DFT results

With r²SCAN+rVV10, we obtain for monoclinic C24H18Cu2I2N4O3 (C2) a mean electron mass of 7.60 m_e.
With r²SCAN+rVV10, we obtain for tetragonal In2SiTe (I-42d) a mean electron mass of 0.07 m_e.
With r²SCAN+rVV10, we obtain for C12H8MoN2O4Zn (P21/m) a mean electron mass of 5.20 m_e.
With r²SCAN+rVV10, we obtain for monoclinic BeICl (C2/m) a mean electron mass of 0.95 m_e.
Calculations on orthorhombic C6H6AgClO4 (Cmcm) with r²SCAN+rVV10 yield a mean electron mass of 0.90 m_e.
Calculations on triclinic C10H10N5O6V (P-1) with r²SCAN+rVV10 yield a mean electron mass of 12.00 m_e.
Calculations on orthorhombic Tl4BrCl3 (Pmmm) with r²SCAN+rVV10 yield a mean electron mass of 0.26 m_e.
With r²SCAN+rVV10, we obtain for rhombohedral Zn2BiKCl8 (R-3) a mean electron mass of 1.10 m_e.
Calculations on K2NiVS4 (Fddd) with r2SCAN meta-GGA yield a mean electron mass of 26.00 m_e.
Calculations on Ba2CrO4 (P21/m) with r²SCAN+U yield a mean electron mass of 4.30 m_e.
Calculations on CsGaSn2F8 (P-1) with r2SCAN meta-GGA yield a mean electron mass of 0.81 m_e.
Calculations on monoclinic Y2ErRb3Se6 (C2/m) with r²SCAN+rVV10 yield a mean electron mass of 0.53 m_e.
With r²SCAN+rVV10, we obtain for rhombohedral Pu3K4SbS8 (R-3m) a mean electron mass of 11.00 m_e.
With r2SCAN meta-GGA, we obtain for beta-trilithium tantalate a mean electron mass of 2.40 m_e.
Calculations on monoclinic CuRbCl4 (P21/c) with r²SCAN+rVV10 yield a mean electron mass of 6.70 m_e.
With r2SCAN meta-GGA, we obtain for orthorhombic RbCsSbF5 (Cmcm) a mean electron mass of 1.30 m_e.
Calculations on triclinic MoTlH2Br8 (P-1) with r²SCAN+U+rVV10 yield a mean electron mass of 3.60 m_e.
With r²SCAN+rVV10, we obtain for orthorhombic K8As2Se (Immm) a mean electron mass of 0.22 m_e.
With r2SCAN meta-GGA, we obtain for rhombohedral Rh3PdNa3O8 (R-3m) a mean electron mass of 1.60 m_e.
Calculations on Pt3V2S8 (Pbam) with r2SCAN meta-GGA yield a mean electron mass of 0.81 m_e.
Calculations on BaAg2GeTeSe3 (P1) with r²SCAN+rVV10 yield a mean electron mass of 0.47 m_e.
With r²SCAN+rVV10, we obtain for monoclinic C12H13N3O6 (P21) a mean electron mass of 15.00 m_e.
With r2SCAN meta-GGA, we obtain for CuMgScSe3 (Cmcm) a mean electron mass of 0.95 m_e.
Calculations on tetragonal InPTe4 (P-42c) with r²SCAN+rVV10 yield a mean electron mass of 0.51 m_e.